gaseous HfF4(AsH3)⁻, doublet, anion of: (arsine)tetrafluorohafnium
functional: ωB97X-D3(BJ)
largest F–Hf–F bond angle: 163 °